First-principles data

1. dissociation of adsorbed SiCl₄ into SiCl₃* and Cl* on Si-terminated NiSi₂(111) bearing 3.5 CH₃ per nm², cell cross-section 1.15 nm^2: harmonic transition-state theory on optB88-vdW//rev-vdW-DF2 (remark: the same calculation in rev-vdW-DF2 missed its lab check on clean surfaces' barriers; the saddle is mainly another motion than the bond's breaking) base-10 logarithm of the forward reaction rate constant in s⁻¹ at 200 °C 3.0, base-10 logarithm of the forward reaction rate constant in s⁻¹ at 300 °C 4.6, base-10 logarithm of the forward reaction rate constant in s⁻¹ at 400 °C 5.8, base-10 logarithm of the per-site reverse rate constant in s⁻¹ at 300 °C and unit coverages -3.2, log₁₀ of the reaction probability per gas-surface collision at 300 °C, without blocking by the layer -6.2
2. amorphous ternary oxide containing indium and zinc in a mole ratio of 1 to 3, O atom (bonded to 2 In and 1 Zn; 3.46 Å from the defect) at interstitial H (charge -1; as a hydroxyl; nearest metals In at 2.5 Å, Zn at 2.5 Å, Zn at 2.6 Å, Zn at 2.6 Å and Zn at 2.7 Å): HSE06 on r2SCAN geometries (remark: such values missed their lab check; a learned potential made the glass; it may ionize in a larger cell; metals trap two of the electrons, and in HSE06 such forms are almost never as stable as charge +1; includes a lasting rearrangement of the glass) ¹⁷O quadrupolar coupling constant C_Q 4.89 MHz
3. Al diffusion along the Σ7(321)[1̄11] STGB in fcc Cu: r²SCAN (remark: this method missed its lab check) E(substitutional Al) − E(most stable Al state there) 0.00 eV, relative energy of the substitutional Al–vacancy pair on Cu sites, referenced to the most stable Al state there 0.32 eV, ΔE of the Al interstitial or interstitialcy vs. the most stable Al configuration there 0.52 eV
4. In-Ga-Zn oxide (amorphous, 1:1:2 metal atomic ratio), O atom (bonded to 2 Ga and 1 Zn; 2.51 Å from the defect) at an O vacancy with one H 2.4 Å away (charge -1; as H on metal; the missing O was bonded to 1 In, 1 Ga and 2 Zn; the metals nearest to the vacant site are Zn at 1.5 Å, Zn at 1.6 Å, In at 2.0 Å, Ga at 3.0 Å and Ga at 3.6 Å): LAK on r2SCAN geometries (remark: such values missed their lab check; a learned potential made the glass; it may ionize in a larger cell; metals trap two of the electrons, and in HSE06 such forms are almost never as stable as charge +1; includes a lasting rearrangement of the glass) ¹⁷O quadrupolar coupling constant C_Q 5.13 MHz
5. Ru-Al compound Ru₂Al₃ (I4/mmm, tetragonal), vacancy-mediated Bi diffusion, replacing aluminum, with an aluminum-site vacancy as its partner: r²SCAN (remark: not checked against measurements) E_b(solute–vacancy), with E_b > 0 for attraction 0.91 eV
6. tantalum carbide TaC (Fm3̄m, cubic), suspended (111)-oriented film, 1.16 nm in thickness,, conduction along [12̄1] at 300 K, 9 layers of atoms, each face ending in tantalum: RPBE on rescaled r2SCAN geometries (remark: not checked against measurements) Sharvin conductance per unit width 6.21 G₀/nm, area-normalized ballistic conductance 0.412 ×10¹⁵ S/m², per-area ballistic conductance ratio (G/A)/(G/A)_bulk 0.377, conductivity relative to bulk at the same constant relaxation time 0.164
7. β-Si₃N₄ (0001) face with 6.0 F/nm² plus 6.0 NH/nm², recoil ejection of SiF from the surface, centre-of-mass kick of 21.86 eV on SiF along the outward normal, anchored by 3 Si-N bonds, Si 1.28 Å under the highest atom, 1.50 nm² cell, 0 K, one trajectory, fragment defined as the kicked atoms plus attached ligands, excluding any that came off: r2SCAN molecular dynamics magnetic moment within the departing fragment's atomic spheres at 76.17 fs 0.17 μB, magnetic moment within the departing fragment's atomic spheres at 119.61 fs 0.02 μB
8. H diffusion in bulk bcc W: GGA-PBEsol (remark: the same calculation in r2SCAN missed its lab check) activation energy for diffusion (including any defect formation energy) 0.21 eV